First-principles data

According to PET-OMat-S (machine-learned potential), ordered In$_{0.25}$Al$_{0.75}$As$_{0.875}$P$_{0.125}$ (space group P3m1, no. 156) has an average volume per atom of 25 Å^3/atom.